{"formula": "trigonal Pt2SeS3", "sg": "P-3m1, #164", "xc": "DFT-LDA", "remark": "doubtful: it includes the strain energy of another functional's geometry", "mixing enthalpy with respect to P-3m1 PtSe2 and P-3m1 PtS2 [meV per atom]": 4.829}